Computed values

Formula  Symmetry  Method  Maximum altermagnetic splitting ΔE_max [eV]  Average altermagnetic (AM) splitting of opposite-spin bands [eV]  Stabilization energy of the best altermagnetic state over the best non-altermagnetic state [meV per magnetic atom]
manganese silicon nitride (MnSiN2)  Pna21  DFT (r2SCAN)  0.15  0.024  35.8
AgMn2BS4  Pmn21  DFT (r2SCAN)  0.17  0.020  0.0
Cu3PtO4  P2/c  DFT (r2SCAN)  0.27  0.052  0.9
blossite (copper(II) pyrovanadate)  -  r2SCAN+U  0.11  0.017  2.2